Within PBE, HfFeAs in Pnma is found to have a V/N of 15.0 Å³ per atom.